DFT results

1. Pb$_{3}$SeO$_{6}$ in R$\bar{3}$, lattice parameters set to Ba$_{3}$SeO$_{6}$ values: SCAN+rVV10 hole mass (harmonic mean over directions) 0.926 m_e
2. BiInRb2I6 in Fm-3m, no. 225: DFT (LDA) formation energy -1.25 eV per atom
3. CsBe$_{4}$As$_{3}$ in P4/mmm: DFT-r2SCAN electron effective mass 0.36 electron masses
4. Cd$_{3}$Be$_{5}$Se$_{4}$Te$_{4}$ in R3m: PET-OMat-S (machine-learned potential) volume 24.5 Å³ per atom